* amorphous SiO2 surface bearing 4.1 OH per square nanometer, etch step (*O)Si(OH)3 + H2O(g) + H2O(g) → *OH + H2O(g) + Si(OH)4(g) (H2O breaking the last Si-O back bond, with a second H2O as the proton's relay; once the site has reacted with 2 H2O), initial d(Si-O) = 1.62, 1.63, 1.63, 1.63 Å at the reacting Si, 1.63 Å bond broken, cell area 1.45 nm²: RPBE//r²SCAN+rVV10 (remark: not checked against measurements; one patch of a glass that a learned potential made; one site of one small amorphous model; the surface is metastable, as it has a lower form) co-adsorption energy of the two reactant molecules (negative if bound) -0.73 eV, energy of the separated products relative to the separated reactants 0.09 eV, ΔE_rxn from isolated reactants to adsorbed products (before desorption) -0.50 eV, total desorption energy of the two gaseous products 0.59 eV
* β-Si3N4(0001) with 6.0 NH2 and 6.0 NH per nm², etch step (*N)2(*NH)Si(SH) + HF(g) + H2O(g) → (*N)2SiF(SH) + *NH2 + H2O(g) (HF breaking the Si-N back bond (to *NH), with H2O as the proton's relay), 1.50 nm² cell: r²SCAN+rVV10 (remark: not checked against measurements; a proton is already shared or passed in the adsorbed state) co-adsorption energy of the two reactant molecules (negative if bound) -1.40 eV